Simulation summary

At the DFT (r2SCAN) level, Al17Pd8Si4 (space group I41/a, #88) shows a volume of 15 Å³/atom.
According to DFT (r2SCAN), EuCd2P2 (space group P-3m1) has a shear modulus of 37.9 GPa, a Young's modulus of 94.1 GPa, a Poisson ratio of 0.24, a density of 6.29 g/cm³, a hydrostatic bulk modulus of 60.2 GPa and a universal anisotropy index of 0.09.
According to r2SCAN+U, triplite LiCuSO4F has a largest spin moment within a sphere of 0.76 μB and a best other order less best altermagnet of -5.4 meV per magnetic atom.
At the DFT (r2SCAN) level, Pt6In5B2 (space group P-62m) shows a states at Fermi level with spin-orbit coupling of 0.24 per eV per atom.
According to DFT (r2SCAN), Cu4SrP3 (space group P4/mmm, #123) has a states at the Fermi level per eV per atom of its element (Sr 4d) of 0.13, a states at the Fermi level per eV per atom of its element (Cu 3d) of 0.16 and a states at the Fermi level per eV per atom of its element (P 3p) of 0.40.
According to r2SCAN with spin–orbit coupling, ZrScCuS4 (space group Imma, #74) has a valence spin splitting of 0.00 meV, a valence spin splitting coefficient α of 0.00 eV Å, a conduction spin splitting of 0.00 meV and a conduction spin splitting coefficient α of 0.00 eV Å.
According to r2SCAN+U, NiBiAc2O6 (space group C2/m, #12) has a sizes of spin moments (with spin-orbit coupling, Ni) of 1.59 μB and a net spin moment (with spin-orbit coupling) of 1.16 μB per formula unit.
At the DFT (r2SCAN) level, ZnSrOS (space group Pnma, #62) shows a gap slope with pressure of 56.8 meV/GPa, a calculated gap slope with log volume of -3.72 eV, a calculated least direct gap slope with log volume of -3.72 eV and a hydrostatic bulk modulus of 65.5 GPa.
According to r2SCAN+rVV10, KBiSnI6 (space group P312) has an energy above hull of 32 meV/atom, a cohesive energy of 2.49 eV/atom, a density of 4.61 g/cm³ and a formation energy with spin-orbit coupling of -0.705 eV/atom.
At the DFT (r2SCAN) level, CrCu2SiS4 (space group I-42m, #121) shows a shear modulus of 31.3 GPa, a Young's modulus of 83.3 GPa, a Poisson ratio of 0.33, a density of 3.82 g/cm³, a hydrostatic bulk modulus of 82.1 GPa and a universal anisotropy index of 0.39.
At the DFT (r2SCAN) level, Ga3InCu4Sr2 (space group P-4m2, #115) shows a field gradient Vzz (Sr) of 1.06 ×10²¹ V/m², a field gradient's asymmetry (Sr) of 0.29, a quadrupole coupling size (Sr) of 7.82 MHz, a highest NQR line (Sr) of 1.29 MHz, a field gradient Vzz (In) of -8.04 ×10²¹ V/m² and a field gradient's asymmetry (In) of 0.00.
According to DFT (r2SCAN), SnPd3Ba2 (space group R-3m, #166) has a unscreened plasma energy of free electrons of 3.59 eV, a least unscreened plasma energy over polarisations of 3.19 eV, a lowest plasmon of 10.20 eV, a sunlight absorbed by an opaque piece of 48 %, a daylight through a 10 nm film of 37 % and a width of hyperbolic range of 0.00 eV.
According to DFT (r2SCAN), La2ON (space group R-3m, #166) has a mean Bader charge (La) of 1.67 e, a mean Bader charge (O) of -1.48 e and a mean Bader charge (N) of -1.86 e.
At the DFT (r2SCAN) level, Ca2Zn3Sn (space group Fmmm) shows a states at the Fermi level per eV per atom of its element (Ca 3d) of 0.43, a states at the Fermi level per eV per atom of its element (Zn 3d) of 0.005, a states at the Fermi level per eV per atom of its element (Sn 5s) of 0.013 and a states at the Fermi level per eV per atom of its element (Sn 5p) of 0.33.
According to DFT (r2SCAN), RhRuCaSi2 (space group I-4m2, #119) has a reflectance (450 nm) of 43 %, a reflectance (550 nm) of 49 %, a reflectance (633 nm) of 52 % and a reflectance (650 nm) of 52 %.
At the hybrid DFT (HSE06) level, BaSi2O2N2 (space group Cmc21, #36) shows a calculated least direct gap of 4.48 eV and a calculated band gap with spin-orbit coupling of 4.44 eV. Experiment gives BaSi2O2N2 (phase not stated) a band gap of 6.6 eV.
According to DFT (r2SCAN), GaPd8Ta2 (space group Immm, #71) has an interband ε2 (3 eV) of 24 and an interband ε2 (5 eV) of 8.4.
According to DFT (r2SCAN), Ga2InMg6 (space group Immm, #71) has an absorption of a small sphere in water (400 to 700 nm) of 8.5 μm²/μm³ and an absorption of a small sphere in water (700 to 1350 nm) of 2.6 μm²/μm³.
According to r2SCAN+rVV10, MoWSeS3 (space group P-6m2, #187) has an electron effective mass of 0.67 m_e.
According to DFT (r2SCAN), AgPt2Mg8 (space group C2/m, #12) has a field gradient Vzz (Ag) of -3.31 ×10²¹ V/m² and a field gradient's asymmetry (Ag) of 0.73.
At the DFT (r2SCAN) level, VBeNaO4 (space group I-4, #82) shows a field gradient Vzz (Na) of 1.02 ×10²¹ V/m², a field gradient's asymmetry (Na) of 0.00, a quadrupole coupling size (Na) of 2.55 MHz, a highest NQR line (Na) of 1.28 MHz, a field gradient Vzz (Be) of 0.02 ×10²¹ V/m² and a field gradient's asymmetry (Be) of 0.00.
According to DFT (r2SCAN), Ba3RhIn3 (space group C2/m) has a resistivity times mean free path along worst axis of 81.6 ×10⁻¹⁶ Ω m².
At the DFT (r2SCAN) level, AlPd3Ca2 (space group R-3m, #166) shows a shear modulus of 37.4 GPa, a Young's modulus of 99.0 GPa, a Poisson ratio of 0.32, a density of 6.26 g/cm³, a hydrostatic bulk modulus of 93.1 GPa and a universal anisotropy index of 1.0.
At the DFT (r2SCAN) level, Hg6Si2O7 (space group C2/m) shows a gap slope with pressure of -93.4 meV/GPa, a calculated gap slope with log volume of 4.32 eV, a calculated least direct gap slope with log volume of 3.21 eV and a hydrostatic bulk modulus of 46.2 GPa.
At the r2SCAN+rVV10 level, Cs2AtBr7 (space group I4/mmm, #139) shows a nearest neighbours (Br–Br) of 2.56 Å, a nearest neighbours (At–Br) of 2.75 Å and a nearest neighbours (Cs–Br) of 4.19 Å.
According to r2SCAN shifted to the HSE06 gap, K4CaNp3O12 (space group Im-3m) has a refractive index at long wavelengths of 1.99, an electronic permittivity of 3.95, a refractive index at 589 nm of 2.04, a Abbe number of 24, an onset of direct absorption at 1 per μm of 4.39 eV and a calculated onset above band gap of 0.73 eV.
At the r2SCAN+U+rVV10 shifted to the HSE06 gap level, VNiCsBr6 (space group C2, #5) shows a refractive index at 589 nm (at 16° from c) of 1.87, a refractive index at 589 nm (at 16° from a) of 1.94 and a refractive index at 589 nm (along b) of 1.94.
At the DFT (r2SCAN) level, BaMg3Al (space group P21/m) shows an electrons per atom (filled shells, Ba 5p) of 6.0, a band centre from the Fermi level (filled shells, Ba 5p) of -14.04 eV, an electrons per atom (filled shells, Al 3p) of 3.8 and a band centre from the Fermi level (filled shells, Al 3p) of -1.79 eV.
According to DFT (r2SCAN), SnLa12Si6 (space group Im-3, #204) has an elastic constant (C11) of 73.4 GPa, an elastic constant (C12) of 26.1 GPa and an elastic constant (C44) of 5.3 GPa.
According to DFT (r2SCAN), PtNb3N (space group Cmcm, #63) has a mean Bader charge (Nb) of 1.23 e, a mean Bader charge (Pt) of -1.89 e and a mean Bader charge (N) of -1.81 e.
According to DFT (r2SCAN), Pd2IrLa4 (space group C2/m, #12) has an elastic constant (C11) of 82.0 GPa, an elastic constant (C12) of 55.3 GPa, an elastic constant (C13) of 33.9 GPa, an elastic constant (C22) of 81.6 GPa, an elastic constant (C23) of 56.5 GPa and an elastic constant (C33) of 63.8 GPa.
According to DFT (r2SCAN), PuO5As (space group C2/c, #15) has an elastic constant (C44) of 18.9 GPa, an elastic constant (C55) of 69.4 GPa, an elastic constant (C66) of 11.2 GPa, an elastic constant (C15) of 29.1 GPa, an elastic constant (C25) of 3.5 GPa and an elastic constant (C35) of -35.5 GPa.